Relaxed structures from a DFT study of C on As's site at the Al core of the 30° Shockley partial in AlAs (F-43m)

They can include metastable forms and reference structures, such as a clean host or a free molecule. Learned potentials proposed many of the starting structures, and made any amorphous part.

The defect in the dipole's cell (Al288As287C, net moment 1 μB), relaxed in r2SCAN:
576
Lattice="21.4726 -19.6914 0.9582 20.3661 19.6914 -0.876 0 0 16.0645" pbc="T T T"
As 12.51 9.417 -0.376
Al 14.844 10.239 -0.264
Al 28.782 10.224 -0.313
As 14.865 12.712 -0.25
As 17.219 6.143 -0.206
As 24.195 6.134 -0.169
Al 19.544 6.953 -0.17
Al 26.507 6.952 -0.225
As 19.515 9.412 -0.189
As 26.471 9.405 -0.23
Al 21.838 10.225 -0.18
Al 17.203 13.515 -0.166
Al 24.154 13.5 -0.175
As 21.957 2.858 -0.084
Al 17.29 3.685 -0.137
Al 24.264 3.679 -0.101
As 21.836 12.684 -0.149
As 17.257 15.978 -0.087
As 24.17 15.958 -0.101
Al 19.593 16.81 -0.053
Al 15.24 0.411 0.031
Al 22.086 0.403 0.037
As 12.993 -0.465 0.099
Al 26.904 -2.86 0.243
Al 13.019 -2.928 0.271
As 29.338 -6.953 0.389
As 31.695 -3.604 0.395
Al 10.752 -6.312 0.462
Al 31.665 -6.094 0.481
As 10.782 -3.901 0.468
As 8.41 -7.026 0.596
Al 6.109 -2.905 0.718
Al 34.046 -2.815 0.816
As 6.144 -0.433 0.876
As 41.218 -0.415 1.046
Al 3.902 0.439 0.96
Al 38.921 0.422 1.094
As 34.185 -0.37 1.176
As 4.225 2.885 1.206
Al 6.594 3.675 1.283
As 6.649 6.141 1.377
As 32.209 3.021 1.524
Al 34.521 3.743 1.47
As 34.577 6.194 1.503
Al 8.996 6.929 1.552
Al 29.982 6.959 1.628
Al 11.342 10.259 1.61
As 11.441 2.816 1.66
As 13.707 6.137 1.708
As 29.955 9.413 1.665
As 9.595 -0.62 1.766
Al 13.766 3.674 1.783
Al 27.777 3.691 1.81
As 20.715 6.137 1.847
As 27.676 6.143 1.773
Al 16.038 6.956 1.787
Al 23.033 6.951 1.839
As 16.019 9.421 1.757
As 22.998 9.408 1.825
Al 18.35 10.231 1.816
Al 25.315 10.221 1.787
As 18.361 12.693 1.844
As 25.305 12.676 1.817
As 18.47 2.865 1.895
As 25.462 2.866 1.897
Al 20.787 3.68 1.913
Al 20.688 13.511 1.868
As 20.73 15.972 1.946
Al 23.054 16.804 1.932
As 30.078 -0.428 1.958
Al 11.793 0.394 2.031
Al 25.559 0.413 2.04
As 16.334 -0.416 2.084
As 23.261 -0.419 2.058
Al 18.63 0.411 2.052
As 18.701 -16.809 2.171
Al 21.034 -15.986 2.152
As 21.127 -13.526 2.24
As 21.085 -3.69 2.185
Al 16.447 -2.874 2.203
Al 23.399 -2.874 2.192
Al 16.515 -12.688 2.304
Al 23.455 -12.71 2.254
As 16.53 -10.234 2.33
As 23.484 -10.248 2.282
Al 18.842 -9.42 2.285
Al 25.812 -9.436 2.329
As 18.825 -6.963 2.268
As 25.808 -6.973 2.301
Al 14.189 -6.172 2.341
Al 21.139 -6.148 2.252
As 14.154 -3.715 2.293
As 28.095 -3.694 2.284
Al 30.411 -2.833 2.323
Al 32.208 0.7 2.278
Al 28.134 -6.154 2.373
Al 9.575 -3.023 2.401
As 30.491 -10.28 2.468
Al 11.902 -9.464 2.457
As 11.893 -7.023 2.484
As 32.836 -6.949 2.517
Al 7.252 -6.21 2.619
Al 35.18 -6.161 2.716
As 7.259 -3.759 2.678
As 35.238 -3.698 2.797
Al 7.495 0.395 2.773
Al 37.591 -2.884 2.895
As 2.804 -0.422 2.962
Al 0.521 0.423 3.008
As 37.799 -0.429 3.093
Al 35.507 0.388 3.167
As 7.816 2.816 3.276
As 35.65 2.86 3.436
Al 33.439 7.001 3.532
Al 10.192 3.587 3.607
Al 31.156 3.809 3.627
As 10.178 6.075 3.586
As 12.511 9.415 3.64
As 31.116 6.239 3.656
Al 12.508 6.936 3.694
Al 28.797 10.225 3.693
As 14.958 2.861 3.83
As 28.903 2.859 3.834
As 17.217 6.142 3.812
As 24.205 6.136 3.846
Al 19.544 6.953 3.848
Al 26.517 6.957 3.788
As 19.517 9.414 3.828
As 26.482 9.411 3.783
Al 14.846 10.23 3.758
Al 21.841 10.23 3.837
As 14.869 12.697 3.776
Al 24.168 13.512 3.841
As 21.973 2.862 3.928
Al 17.285 3.681 3.884
Al 24.285 3.68 3.901
As 21.846 12.692 3.867
Al 17.203 13.509 3.857
As 17.258 15.97 3.943
As 24.211 15.975 3.912
Al 29.003 0.391 4.006
Al 19.592 16.804 3.971
As 12.81 -0.433 4.129
As 19.806 -0.413 4.066
As 26.705 -0.422 4.074
Al 15.12 0.408 4.057
Al 22.104 0.408 4.057
As 22.194 -16.807 4.152
Al 17.586 -15.987 4.216
Al 24.536 -15.986 4.175
As 17.612 -3.691 4.215
As 24.577 -3.697 4.222
Al 19.916 -2.869 4.184
As 17.663 -13.525 4.294
As 24.617 -13.525 4.263
Al 19.979 -12.703 4.259
Al 26.956 -12.718 4.334
As 19.999 -10.242 4.29
As 26.991 -10.249 4.349
Al 15.376 -9.422 4.349
Al 22.32 -9.427 4.288
As 15.357 -6.97 4.342
As 22.307 -6.967 4.269
Al 24.629 -6.156 4.296
Al 17.663 -6.147 4.277
Al 12.967 -2.89 4.282
Al 26.895 -2.872 4.258
As 13.073 -10.251 4.443
As 29.342 -6.954 4.402
As 31.702 -3.593 4.388
Al 29.327 -9.435 4.454
Al 10.709 -6.169 4.475
Al 31.669 -6.087 4.49
As 10.67 -3.702 4.476
As 8.409 -7.013 4.608
Al 6.172 -2.895 4.733
Al 34.08 -2.859 4.806
As 6.37 -0.428 4.829
Al 4.052 0.411 4.937
Al 32.288 0.693 4.885
As 41.213 -0.424 5.083
Al 38.93 0.42 5.131
As 34.417 -0.445 5.206
As 4.244 2.87 5.211
Al 6.609 3.658 5.284
As 6.656 6.13 5.38
Al 34.569 3.771 5.467
As 34.599 6.212 5.525
Al 9.001 6.923 5.564
Al 11.341 10.258 5.625
As 11.415 2.806 5.687
As 32.281 3.015 5.661
As 13.701 6.129 5.727
Al 29.966 7.003 5.686
As 29.949 9.445 5.7
Al 13.746 3.661 5.806
Al 27.737 3.691 5.831
As 27.673 6.145 5.795
Al 16.033 6.952 5.806
As 16.018 9.417 5.78
As 23.001 9.405 5.84
Al 18.35 10.229 5.834
Al 25.319 10.218 5.803
As 25.305 12.671 5.836
As 18.479 2.868 5.91
As 25.438 2.86 5.926
Al 20.798 3.68 5.927
As 20.719 6.137 5.862
Al 23.037 6.948 5.854
As 18.364 12.692 5.865
Al 20.692 13.513 5.884
Al 23.068 16.81 5.941
As 30.307 -0.354 6.016
Al 18.624 0.412 6.049
As 20.741 15.974 5.963
As 16.327 -0.414 6.062
As 23.26 -0.419 6.089
Al 11.645 0.38 6.148
Al 25.559 0.407 6.066
As 18.736 -16.812 6.209
Al 21.057 -15.983 6.18
As 21.083 -3.688 6.207
Al 16.433 -2.87 6.209
Al 23.397 -2.874 6.211
As 21.134 -13.522 6.259
Al 16.537 -12.677 6.318
Al 23.46 -12.702 6.272
As 23.49 -10.24 6.299
Al 18.848 -9.414 6.303
Al 25.82 -9.428 6.346
As 18.825 -6.957 6.29
As 25.82 -6.962 6.316
Al 14.183 -6.158 6.348
Al 21.14 -6.145 6.272
As 14.136 -3.703 6.286
As 28.126 -3.671 6.291
Al 30.449 -2.798 6.322
As 16.536 -10.225 6.351
Al 28.149 -6.14 6.384
As 30.493 -10.285 6.483
Al 11.9 -9.446 6.451
As 11.884 -7.003 6.453
As 32.834 -6.949 6.531
Al 7.253 -6.215 6.645
Al 9.554 -2.97 6.574
Al 35.18 -6.173 6.74
As 7.25 -3.77 6.722
As 35.235 -3.71 6.823
Al 37.587 -2.886 6.92
As 9.587 -0.59 6.942
As 2.852 -0.414 6.931
Al 7.422 0.409 6.943
Al 0.557 0.421 7.006
As 37.802 -0.428 7.142
Al 35.538 0.453 7.189
As 7.781 2.845 7.309
As 35.671 2.898 7.455
Al 10.168 3.587 7.629
As 10.173 6.078 7.607
Al 33.442 7.015 7.553
Al 31.141 3.775 7.707
As 31.13 6.212 7.685
Al 12.504 6.937 7.71
As 12.51 9.419 7.657
Al 28.789 10.22 7.733
As 14.966 2.858 7.843
As 17.22 6.144 7.828
Al 26.512 6.951 7.811
As 19.518 9.413 7.845
As 26.476 9.403 7.804
Al 14.845 10.234 7.779
As 14.868 12.705 7.805
As 28.882 2.891 7.864
Al 17.284 3.685 7.896
Al 24.285 3.679 7.936
As 24.201 6.133 7.867
Al 19.544 6.954 7.862
Al 21.84 10.228 7.851
As 21.842 12.687 7.884
Al 17.206 13.512 7.876
Al 24.16 13.508 7.856
As 24.19 15.966 7.931
Al 29.059 0.449 7.976
As 21.971 2.861 7.953
As 17.262 15.976 7.966
Al 19.602 16.809 7.989
As 12.932 -0.439 8.126
As 19.778 -0.41 8.086
As 26.77 -0.415 8.078
Al 15.191 0.405 8.071
Al 22.087 0.405 8.077
As 22.205 -16.809 8.18
Al 17.615 -15.976 8.243
Al 24.548 -15.991 8.188
As 17.594 -3.683 8.231
As 24.593 -3.689 8.235
Al 19.904 -2.866 8.201
As 17.672 -13.518 8.314
As 24.622 -13.528 8.275
Al 19.987 -12.698 8.278
Al 26.963 -12.727 8.343
As 20.007 -10.238 8.306
Al 22.326 -9.422 8.305
As 22.316 -6.962 8.284
Al 17.653 -6.141 8.295
Al 24.638 -6.149 8.31
Al 12.98 -2.897 8.303
Al 26.915 -2.87 8.265
As 26.993 -10.255 8.363
Al 15.369 -9.413 8.366
As 15.341 -6.959 8.358
As 29.338 -6.957 8.418
As 31.685 -3.606 8.404
As 13.056 -10.228 8.458
Al 29.327 -9.439 8.469
Al 10.742 -6.26 8.501
Al 31.665 -6.101 8.508
As 10.739 -3.849 8.508
As 8.413 -7.027 8.634
Al 6.134 -2.881 8.751
Al 34.046 -2.885 8.816
As 6.205 -0.414 8.911
Al 3.95 0.427 8.986
As 34.32 -0.424 9.149
As 41.246 -0.417 9.1
Al 38.952 0.425 9.16
As 4.23 2.881 9.238
Al 6.597 3.671 9.309
As 6.651 6.141 9.407
Al 34.583 3.759 9.503
As 34.586 6.204 9.544
Al 32.263 0.688 9.584
Al 8.999 6.925 9.583
Al 11.342 10.26 9.643
As 11.43 2.81 9.696
As 13.704 6.134 9.74
Al 29.985 6.958 9.734
As 29.957 9.412 9.728
As 32.258 3.055 9.792
Al 13.75 3.668 9.814
As 27.675 6.15 9.82
Al 16.034 6.953 9.822
As 16.02 9.418 9.797
Al 25.313 10.22 9.818
As 25.303 12.673 9.849
As 18.465 2.864 9.926
Al 20.782 3.679 9.942
Al 27.77 3.704 9.9
As 20.713 6.135 9.878
Al 23.03 6.951 9.871
As 22.997 9.406 9.856
Al 18.351 10.23 9.85
As 18.365 12.692 9.882
Al 20.692 13.511 9.901
As 9.533 -0.599 10.03
As 25.466 2.866 9.956
As 20.74 15.972 9.984
Al 23.066 16.807 9.963
As 16.305 -0.413 10.123
As 23.286 -0.415 10.089
As 30.191 -0.398 10.083
Al 11.712 0.376 10.092
Al 18.606 0.409 10.084
Al 25.592 0.413 10.071
Al 21.051 -15.985 10.207
As 21.091 -3.686 10.215
Al 16.428 -2.87 10.238
Al 23.407 -2.871 10.224
As 18.719 -16.807 10.255
As 21.134 -13.525 10.279
Al 16.528 -12.683 10.334
Al 23.462 -12.708 10.288
As 23.49 -10.244 10.316
Al 18.846 -9.416 10.316
As 18.827 -6.959 10.298
As 25.817 -6.965 10.333
Al 21.143 -6.144 10.284
As 14.13 -3.7 10.324
As 28.115 -3.677 10.313
As 16.533 -10.23 10.36
Al 25.819 -9.432 10.36
Al 14.177 -6.157 10.377
Al 28.146 -6.147 10.402
Al 30.445 -2.855 10.361
As 30.492 -10.28 10.503
Al 11.897 -9.448 10.495
As 11.88 -7.003 10.521
Al 9.556 -2.963 10.483
As 32.832 -6.944 10.552
Al 7.247 -6.204 10.65
As 7.254 -3.761 10.718
Al 35.171 -6.147 10.761
As 35.208 -3.667 10.854
Al 37.571 -2.877 10.932
Al 7.512 0.396 10.89
As 2.834 -0.419 10.999
As 37.736 -0.411 11.135
Al 0.545 0.42 11.056
Al 35.471 0.499 11.215
As 7.796 2.833 11.32
As 35.576 2.927 11.552
Al 10.172 3.58 11.633
As 10.177 6.072 11.623
Al 33.43 6.992 11.588
As 31.142 6.142 11.731
Al 12.506 6.934 11.725
As 12.511 9.416 11.673
Al 28.788 10.238 11.735
As 17.213 6.136 11.844
Al 26.507 6.962 11.832
As 26.476 9.415 11.817
Al 14.843 10.237 11.792
As 14.864 12.71 11.814
As 14.947 2.853 11.861
As 28.948 2.914 11.923
Al 17.275 3.675 11.915
Al 24.265 3.684 11.94
As 24.197 6.138 11.878
Al 19.539 6.95 11.879
As 19.516 9.41 11.86
Al 21.839 10.227 11.868
As 21.846 12.688 11.899
Al 17.201 13.516 11.888
Al 24.166 13.509 11.872
As 24.208 15.972 11.949
As 21.96 2.86 11.958
As 17.248 15.981 11.975
Al 19.586 16.807 12
As 19.803 -0.417 12.086
As 26.751 -0.413 12.109
Al 15.096 0.401 12.11
Al 22.099 0.406 12.075
Al 29.022 0.481 12.09
Al 31.284 3.695 12.077
As 22.208 -16.809 12.201
Al 24.546 -15.986 12.209
As 17.61 -3.696 12.24
Al 19.914 -2.873 12.212
As 12.777 -0.429 12.205
Al 17.549 -15.978 12.283
As 17.655 -13.522 12.332
As 24.621 -13.524 12.298
Al 19.975 -12.703 12.294
As 19.999 -10.242 12.322
Al 22.321 -9.424 12.32
As 22.313 -6.963 12.3
Al 17.661 -6.152 12.308
Al 24.637 -6.149 12.328
As 24.594 -3.688 12.254
Al 12.957 -2.882 12.33
Al 26.917 -2.866 12.296
Al 26.958 -12.715 12.363
As 26.991 -10.245 12.382
Al 15.372 -9.431 12.381
As 15.354 -6.978 12.367
As 29.337 -6.95 12.438
As 31.675 -3.602 12.438
As 13.069 -10.261 12.469
Al 29.326 -9.433 12.487
Al 10.703 -6.162 12.528
Al 31.664 -6.1 12.533
As 10.66 -3.694 12.547
As 8.403 -7.005 12.643
Al 6.167 -2.901 12.764
Al 34.004 -2.798 12.844
As 6.358 -0.434 12.909
Al 4.049 0.414 12.997
As 41.182 -0.418 13.11
As 34.175 -0.3 13.168
Al 38.889 0.428 13.171
As 4.247 2.874 13.251
Al 6.602 3.678 13.315
As 6.654 6.145 13.418
Al 34.167 3.669 13.562
As 34.541 6.125 13.565
Al 9 6.929 13.595
Al 32.237 1.109 13.686
As 11.392 2.782 13.73
C 32.26 3.042 13.693
Al 29.977 7.002 13.719
As 29.946 9.443 13.726
Al 11.344 10.261 13.658
Al 13.736 3.645 13.837
As 13.693 6.117 13.759
As 27.671 6.152 13.827
Al 16.027 6.944 13.837
As 16.016 9.411 13.808
Al 25.311 10.217 13.836
As 18.472 2.863 13.939
Al 27.711 3.695 13.899
As 20.714 6.135 13.893
Al 23.03 6.949 13.887
As 22.996 9.404 13.873
Al 18.347 10.226 13.864
As 18.362 12.689 13.892
As 25.298 12.669 13.869
Al 20.689 13.51 13.913
As 25.416 2.862 13.956
Al 20.787 3.679 13.957
As 20.735 15.971 13.99
Al 23.058 16.808 13.97
As 16.346 -0.422 14.087
As 23.248 -0.425 14.102
As 30.285 -0.299 14.104
Al 18.636 0.409 14.074
Al 25.539 0.411 14.085
Al 21.049 -15.981 14.214
As 21.082 -3.697 14.234
Al 16.445 -2.878 14.24
Al 23.396 -2.879 14.241
As 18.721 -16.809 14.251
As 21.131 -13.521 14.293
Al 23.458 -12.699 14.303
As 23.492 -10.235 14.331
Al 18.828 -9.436 14.334
As 18.818 -6.976 14.318
Al 21.134 -6.155 14.301
As 14.151 -3.719 14.311
As 28.146 -3.637 14.338
Al 11.652 0.372 14.269
Al 16.484 -12.73 14.353
As 16.513 -10.265 14.38
Al 25.822 -9.42 14.379
As 25.828 -6.95 14.351
Al 14.191 -6.173 14.379
Al 28.159 -6.119 14.424
Al 30.481 -2.783 14.399
As 30.494 -10.279 14.516
Al 11.902 -9.463 14.482
As 11.894 -7.024 14.479
As 32.834 -6.945 14.568
Al 7.245 -6.223 14.675
Al 9.545 -3.019 14.658
Al 35.167 -6.129 14.763
As 7.235 -3.778 14.76
As 35.199 -3.646 14.847
Al 37.563 -2.868 14.945
As 2.826 -0.415 14.966
Al 0.536 0.423 15.03
Al 7.354 0.427 15.013
As 37.693 -0.405 15.154
As 9.536 -0.612 15.279
Al 35.401 0.472 15.267
As 7.772 2.853 15.343
As 35.562 2.917 15.449
Al 31.306 3.669 15.376
As 10.17 6.083 15.64
Al 33.418 7.003 15.572
Al 10.164 3.598 15.664
As 31.137 6.132 15.667
Al 12.505 6.937 15.741
As 28.959 2.918 15.847
As 14.97 2.857 15.874
Al 28.97 0.481 16.031
As 19.783 -0.415 16.111
As 26.704 -0.411 16.098
As 22.205 -16.809 16.206
Al 17.533 -15.979 16.248
Al 24.545 -15.985 16.218
Al 19.909 -2.872 16.23
As 17.65 -13.525 16.344
As 24.62 -13.524 16.307
Al 19.969 -12.705 16.307
As 19.997 -10.245 16.336
Al 22.318 -9.427 16.336
As 22.31 -6.967 16.316
Al 17.656 -6.151 16.324
Al 24.632 -6.151 16.343
As 17.603 -3.693 16.259
As 24.586 -3.691 16.267
Al 26.959 -12.721 16.378
As 26.991 -10.25 16.397
Al 15.366 -9.43 16.396
As 15.348 -6.975 16.386
As 13.056 -10.242 16.488
Al 29.325 -9.434 16.501
